DFT results

*CHCHCHCCHO → *CCHCHCCHO + *H over Ir(111) | rev-vdW-DF2 (remark: not checked against measurements) | reaction energy (each species adsorbed separately) -0.01 eV
amorphous In-Zn oxide (In:Zn = 2:1), O atom (bonded to 3 In; 1.89 Å from the defect) at an O vacancy (charge +2; the missing O was bonded to 4 In; nearest metals In at 2.0 Å, In at 2.1 Å, In at 2.3 Å, In at 2.6 Å and In at 3.4 Å) | r²SCAN (remark: such values missed their lab check; a learned potential made the glass) | quadrupole coupling C_Q of ¹⁷O 5.47 MHz | field-gradient asymmetry η 0.23
TaN (P-6m2, No. 187), free-standing wire, 0.92 nm across and running along [2-1-10],, 18-atom Ta9N9 repeat unit | RPBE on rescaled r²SCAN geometries (remark: functionals differ widely on its moments; another spin state competes) | largest atomic magnetic moment 0.55 μB | lowest atomic magnetic moment (negative if opposed to the largest) -0.04 μB | net sum of the atomic magnetic moments (per 18-atom cell) 0.90 μB
Ti atom at an interstitial site inside a suspended 2H-WS2 monolayer | HSE06 | most stable charge with Fermi level in mid gap 0.00 e | highest stable charge 1 e | lowest stable charge -1 e